In2LiRh(111) surface in #225 by DFT-r2SCAN → work function 3.6 eV
ScAuGe in P63mc, (0001) surface by DFT-r2SCAN → specific surface energy 1.4 J/m^2
Au2ZnZr in #225 by r2SCAN+rVV10 → ΔH_f -0.5 eV atom⁻¹
AlAu2Zr in #225 by r2SCAN+rVV10 → calculated density 11.90 g/cm3, decomposition energy ΔE_d (compound minus competing phases) 41 meV atom⁻¹, cohesion energy 4.91 eV atom⁻¹, density of states at the Fermi level 0.29 per eV per atom